First-principles data

r2SCAN on HSE06 geometries predicts that the Nb$_{Hf}$-H$_{i}$ associate in baddeleyite-type HfO$_{2}$ (charge -1, spin 1/2, about C1 symmetry, nucleus: Hf with 7 O at 2.07 to 2.26 Å, 3.5 Å from the atom with the most spin) has a Voronoi atomic spin population ρ of 0.005 electrons.

r2SCAN on HSE06 geometries gives the V$_{Ga}$-H$_{i}$ associate in zinc-blende GaP in F$\bar{4}$3m (charge -1, spin 1/2, about Cs symmetry, nucleus: Ga with 4 P at 2.34 to 2.39 Å, 5.83 Å from the atom with the most spin, mean of 2 alike) a Voronoi atomic spin population ρ of 0.014 electrons.